DFT results

Compound; Symmetry; Functional; Magnetic moment [μB/atom]
Pb2FeSe2Te; P3m1; vdW-DF-cx; 0.67